First-principles data

Task: estimate the DD-PBE0 on HSE06 geometries result for a Ta interstitial in elemental silicon (charge +2, spin 3/2, about Td symmetry) (remark: sensitive to the k-mesh).
Answer: N↑ − N↓ summed over all Si atoms 2.10 electrons and N↑ − N↓ summed over all Ta atoms 0.90 electrons